precursor complex in the gas-phase ligand metathesis of IrF6 with SiH2Cl2 giving IrClF5 and SiH2ClF, multiplicity = 4 / PBE0-D3(BJ)//ωB97X-D3(BJ) (remark: not checked against measurements; strong spin-orbit coupling is left out) / enthalpy relative to the separated reactants at 298 K 48.7 kJ mol⁻¹
pre-reaction complex of the gas-phase reaction WCl5 + SiH(NH2)3 → WHCl4 + SiCl(NH2)3, doublet; second reactant: a molecular model of a hydride on nitride; surface modeled: silicon nitride / r2SCAN-D4//ωB97X-D3(BJ) (remark: not checked against measurements; strong spin-orbit coupling is left out) / enthalpy relative to the separated reactants at 298 K -112.3 kJ mol⁻¹